Computed values

r2SCAN with spin–orbit coupling predicts that HfMnPd14 [P4/mmm] has a local orbital moment on Mn for spin quantisation along the c axis of 0.014 μ_B and a Mn orbital magnetic moment (spin quantization axis along a) of 0.016 μ_B.